Compound	Case	Theory	Remark	dTS(H–O) of the bond formed in the reaction [Å]	dTS(Cu–O) of the bond formed in the reaction [Å]	O–H separation at the saddle point for the bond that breaks [Å]	Cu-O interatomic distance at the TS geometry (shorter of two bonds broken in the reaction) [Å]	Copper–oxygen distance in the transition state for the longer of the two such bonds broken in the reaction [Å]	Lower bound for the imaginary normal-mode frequency of the first-order saddle point [cm^-1]
a-SiO2 with a surface OH coverage of 4.1 per nm²	reaction O-H* + Cu(hfac)2 → O-Cu(hfac)* + Hhfac (Cu(hfac)2 = bis(hexafluoroacetylacetonato)copper), 2.90 nm² cell	r2SCAN+rVV10	one patch of a glass that a learned potential made; the slab has a lower form	1.07	1.96	1.40	1.97	2.62	167